Formula & Space group & Case & Method & Result \\
\hline
CrB-type YSi & Cmcm & -3% uniaxial strain along [010] & CHGNet 0.3.0 (machine-learned potential) & lowest optical phonon at the zone centre (negative if imaginary) 72.61 cm⁻¹ \\
NbTaV & Imma & sheared by +4.5% between the [100] and [001] axes & SevenNet-l3i5 (machine-learned potential) & lowest optical phonon at the zone centre (negative if imaginary) 72.97 cm⁻¹ \\
C2F4 & P21/c & at 1 GPa & rVV10 & lowest optical phonon at the zone centre (negative if imaginary) 65.27 cm⁻¹ \\
LiLu₂RuO₆ & P2₁/c & [010] axis strained uniaxially by -2.4% & PBEsol & lowest optical phonon at the zone centre (negative if imaginary) 55.18 cm⁻¹ \\
Ag₂ZnGeTe₄ & I4̄ & sheared by +2.4% between the [100] and [001] axes & r2SCAN & lowest optical phonon at the zone centre (negative if imaginary) 27.52 cm⁻¹ \\
SnB2TiS6 & R-3 & +1% biaxial strain in the (0001) plane, other dimensions held & LDA & lowest optical phonon at the zone centre (negative if imaginary) 56.39 cm⁻¹ \\
CdHg₃SeTe₃ & R3m & - & PET-MAD-S 1.6 (machine-learned potential) & lowest optical phonon at the zone centre (negative if imaginary) 17.13 cm⁻¹; mean lattice thermal conductivity at 300 K 0.617 W/(m K); lattice thermal conductivity across the c axis at 300 K 0.575 W/(m K); lattice thermal conductivity along the c axis at 300 K 0.701 W/(m K); mean lattice thermal conductivity at 300 K with a single isotope of each element 0.618 W/(m K) \\
SrSnSeO6 & P312 & - & PBEsol & lowest optical phonon at the zone centre (negative if imaginary) 122.0 cm⁻¹; mean electronic relative permittivity 3.631; long-wavelength refractive index (mean over directions) 1.905; birefringence (extraordinary less ordinary index) -0.198 \\
In₂Al₂NP₃ & Amm2 & - & PET-OMAD-S (machine-learned potential) & lowest optical phonon at the zone centre (negative if imaginary) 48.61 cm⁻¹ \\
YMn₂SiP & I4mm & - & MACE-MPA-0 (machine-learned potential) & lowest optical phonon at the zone centre (negative if imaginary) 143.3 cm⁻¹ \\
Sc4SbTe4 & C2/m & -3% uniaxial strain along [001], other dimensions held & PET-MAD-S 1.6 (machine-learned potential) & lowest optical phonon at the zone centre (negative if imaginary) 63.87 cm⁻¹ \\
TlGaF₆ & R3̄ & - & SevenNet-0 (machine-learned potential) & lowest optical phonon at the zone centre (negative if imaginary) 105.8 cm⁻¹ \\
Sc2AuAl3 & Pmm2 & - & MACE-MPA-0 (machine-learned potential) & lowest optical phonon at the zone centre (negative if imaginary) 85.75 cm⁻¹ \\
Ca2PtO4 & Cmmm & - & MACE-MPA-0 (machine-learned potential) & lowest optical phonon at the zone centre (negative if imaginary) 115.4 cm⁻¹ \\
AgGaTe₂ & I4̄2d & biaxially strained by +1.5% in the (110) plane & HSE06 & lowest optical phonon at the zone centre (negative if imaginary) 34.27 cm⁻¹ \\
Ca3Sc2O7 & I4/mmm & - & PBEsol & lowest optical phonon at the zone centre (negative if imaginary) -132.7 cm⁻¹ \\
rock-salt ZrC & Fm-3m & -1% uniaxial strain along [111] & HSE06 & lowest optical phonon at the zone centre (negative if imaginary) 401.8 cm⁻¹ \\
Na4HgSb2 & R-3m & - & PET-OMAD-S+D3(BJ) (machine-learned potential) & lowest optical phonon at the zone centre (negative if imaginary) 19.40 cm⁻¹; mean lattice thermal conductivity at 300 K 0.721 W/(m K); lattice thermal conductivity across the c axis at 300 K 0.830 W/(m K); lattice thermal conductivity along the c axis at 300 K 0.504 W/(m K); mean lattice thermal conductivity at 300 K with a single isotope of each element 0.722 W/(m K) \\
GaTaO₄ & Cmmm & - & PET-OMAD-S (machine-learned potential) & lowest optical phonon at the zone centre (negative if imaginary) 89.80 cm⁻¹ \\
InAl₂As₂Bi & P3m1 & lattice parameters set to InAl₂As₂Sb values & r2SCAN & lowest optical phonon at the zone centre (negative if imaginary) 34.24 cm⁻¹ \\
Sn₄SSeTe₂ & R3̄m & at 6 GPa & LDA & lowest optical phonon at the zone centre (negative if imaginary) 59.14 cm⁻¹ \\
Zr₃Pd₄As₄ & I4̄2m & - & PBEsol & lowest optical phonon at the zone centre (negative if imaginary) 88.71 cm⁻¹ \\
MgHf3N4 & Pm-3m & +3.6% shear strain between [001] and [110] & r2SCAN & lowest optical phonon at the zone centre (negative if imaginary) 137.8 cm⁻¹ \\
Ga₂AlInAs₃Sb & Cm & biaxially strained by -1% in the (100) plane & PBEsol & lowest optical phonon at the zone centre (negative if imaginary) 56.76 cm⁻¹ \\